{"compound": "Ti4SiCN", "space_group": "#36", "method": "GFN1-xTB (tight binding)", "remark": "doubtful: it includes the strain energy of another functional's geometry", "ΔE_mix vs. Cmcm Ti4SiN2 and Cmcm Ti4SiC2 [meV per atom]": -15.15}